Calculated properties

GGA-PBEsol run on (Be, Ti)-codoped w-GaN with Be on 16.7% and Ti on 16.7% of cation sites, stress-free, one quasi-random Ga32Be8Ti8N48 cell (remark: not checked against measurements) finished: cell length a = 3.147 Å, c-axis lattice constant = 5.060 Å